DFT results

Calculations on the 2-cation-layer free-standing (100) slab of α-PbO2-structured TiO2 (Pbcn) (hkl relative to a 4.5 Å × 5.5 Å × 4.9 Å cell, unpassivated) with PBEsol on r2SCAN+rVV10 geometries (remark: not checked against measurements; the film left that phase as it relaxed, and what it became depends on the search; these methods wrongly put other TiO2 phases below rutile) yield an energy relative to the bulk rutile (P42/mnm) phase of 981.3 meV per cation.